Calculated properties

Calculations on GaMg$_{2}$Si [Amm2, no. 38] (-0.75% axial strain in the [100] direction) with HSE06 yield a lowest q = 0 optical phonon frequency ν$_{opt}$ (minus sign if imaginary) of 129.5 cm-1.
Calculations on SnAlSc [Cmcm, no. 63] with PBEsol yield a lowest q = 0 optical phonon frequency ν$_{opt}$ (minus sign if imaginary) of 70.91 cm-1, an EPC constant λ of 0.412 and an electronic mean free path ℓ at room temperature of 6.775 nm.
Calculations on Cu$_{2}$PtMn [I4/mmm, no. 139] (+4.5% axial strain in the [110] direction) with r2SCAN yield a lowest q = 0 optical phonon frequency ν$_{opt}$ (minus sign if imaginary) of 144.9 cm-1.
Calculations on lanthanum yttrium oxide [P$\bar{3}$m1, no. 164] (+2% axial strain in the [0001] direction) with PBEsol yield a lowest q = 0 optical phonon frequency ν$_{opt}$ (minus sign if imaginary) of 67.47 cm-1, an average κ$_{L}$ at room temperature of 2.730 W/mK, a lattice thermal conductivity perpendicular to the c axis at room temperature of 2.808 W/mK, a c-axis lattice thermal conductivity at room temperature of 2.575 W/mK and an average lattice thermal conductivity of the isotopically pure crystal at room temperature of 2.731 W/mK.
With HSE06+D3, we obtain for CIN [R3m] (at 1 GPa) a lowest q = 0 optical phonon frequency ν$_{opt}$ (minus sign if imaginary) of 154.4 cm-1.
Calculations on Ga5NP4 [R3m] with r2SCAN yield a lowest q = 0 optical phonon frequency ν$_{opt}$ (minus sign if imaginary) of 60.14 cm-1.
With PET-OMAD-S+D3(BJ) (machine-learned potential), we obtain for BaSr2CaSe4 [P2/m] a lowest q = 0 optical phonon frequency ν$_{opt}$ (minus sign if imaginary) of 60.76 cm-1.
With r2SCAN+D3(BJ), we obtain for LuH$_{2}$Cl [R$\bar{3}$m, no. 166] (remark: doubtful) a lowest q = 0 optical phonon frequency ν$_{opt}$ (minus sign if imaginary) of 53.47 cm-1.
With GFN1-xTB (tight binding), we obtain for Ga$_{3}$YN$_{4}$ [Pmm2, no. 25] a lowest q = 0 optical phonon frequency ν$_{opt}$ (minus sign if imaginary) of 47.77 cm-1.
With r2SCAN, we obtain for AlGaNbTi [Pmmm, no. 47] (+2% isotropic strain within the (100) plane) a lowest q = 0 optical phonon frequency ν$_{opt}$ (minus sign if imaginary) of 167.2 cm-1.
Calculations on GaIn$_{2}$PAs$_{2}$ [P3m1, no. 156] with PET-OMat-S (machine-learned potential) yield a lowest q = 0 optical phonon frequency ν$_{opt}$ (minus sign if imaginary) of 40.94 cm-1, an average κ$_{L}$ at room temperature of 16.72 W/mK, a lattice thermal conductivity perpendicular to the c axis at room temperature of 17.30 W/mK, a c-axis lattice thermal conductivity at room temperature of 15.56 W/mK and an average lattice thermal conductivity of the isotopically pure crystal at room temperature of 16.81 W/mK.
With HISS, we obtain for A15 V$_{3}$As a lowest q = 0 optical phonon frequency ν$_{opt}$ (minus sign if imaginary) of 160.9 cm-1.
Calculations on GST124 [R3m, no. 160] (+1% isotropic strain within the (0001) plane) with r2SCAN+rVV10 yield a lowest q = 0 optical phonon frequency ν$_{opt}$ (minus sign if imaginary) of 34.86 cm-1.
Calculations on Cu$_{2}$LaCaAs$_{2}$ [P$\bar{3}$m1, no. 164] (constrained to the CaLaPd$_{2}$As$_{2}$ lattice) with SevenNet-0 (machine-learned potential) yield a lowest q = 0 optical phonon frequency ν$_{opt}$ (minus sign if imaginary) of 63.18 cm-1.
Calculations on ZnTiSc$_{2}$ [P4/mmm, no. 123] with HSE06 yield a lowest q = 0 optical phonon frequency ν$_{opt}$ (minus sign if imaginary) of 146.3 cm-1.
Calculations on gallium monofluoride [Imma, no. 74] with PET-OMAD-S+D3(BJ) (machine-learned potential) yield a lowest q = 0 optical phonon frequency ν$_{opt}$ (minus sign if imaginary) of 62.16 cm-1.
Calculations on ordered Sn$_{0.1}$Ge$_{0.3}$Si$_{0.6}$ [I$\bar{4}$m2, no. 119] with GFN1-xTB (tight binding) yield a lowest q = 0 optical phonon frequency ν$_{opt}$ (minus sign if imaginary) of 43.10 cm-1.
With HSE06, we obtain for matlockite-type BaFCl [P4/nmm] (+1.2% shear strain between [001] and [110]) a lowest q = 0 optical phonon frequency ν$_{opt}$ (minus sign if imaginary) of 79.35 cm-1.
With PBEsol, we obtain for RhLaAs [I4$_{1}$md, no. 109] (-2.25% isotropic strain within the (001) plane) a lowest q = 0 optical phonon frequency ν$_{opt}$ (minus sign if imaginary) of 72.35 cm-1.
With HSE06, we obtain for AuNbTi [P4/nmm, no. 129] (external pressure of 16 GPa) a lowest q = 0 optical phonon frequency ν$_{opt}$ (minus sign if imaginary) of 97.26 cm-1.
Calculations on GaInW$_{2}$O$_{8}$ [Imm2, no. 44] (external pressure of 1.5 GPa) with PBEsol yield a lowest q = 0 optical phonon frequency ν$_{opt}$ (minus sign if imaginary) of 84.61 cm-1.
Calculations on ThLiNS [R$\bar{3}$m, no. 166] with PBEsol yield a lowest q = 0 optical phonon frequency ν$_{opt}$ (minus sign if imaginary) of 92.03 cm-1, a direction-averaged optical dielectric constant of 6.426, a polarization-averaged long-wavelength refractive index of 2.535 and a n$_{e}$ − n$_{o}$ of -0.119.
Calculations on In$_{2}$Sc$_{3}$YN$_{6}$ [P3m1, no. 156] with r2SCAN yield a lowest q = 0 optical phonon frequency ν$_{opt}$ (minus sign if imaginary) of 78.09 cm-1.
Calculations on Ru$_{2}$Gd [Fd$\bar{3}$m, no. 227] with HSE06 (remark: not the ground state) yield a lowest q = 0 optical phonon frequency ν$_{opt}$ (minus sign if imaginary) of -81.00 cm-1.